crystal, symmetry, system, theory, remark, calculated band gap [eV]
C1 Ge1 Si4 Sn2, "Cmm2, orthorhombic", -, MS2, -, 0.0
Ag2PtF6, R-3, +1.5% shear strain between [1-100] and [0001], HSE06, doubtful: it relaxed to a cell whose proportions differ from the given one's by over 8%, 4.4
Cr2 Mn1, "Cmcm, orthorhombic", -, PBEsol+DMFT, -, 0.0
3R-tantalum(IV) sulfide, -, "biaxially strained by +2% in the (0001) plane, cell otherwise fixed", HSEsol, -, 0.0